Computed values

LiAs<sub>5</sub>O<sub>12</sub> (space group P2<sub>1</sub>/m) by HSE06 => magnetic moment 0.00 μB per atom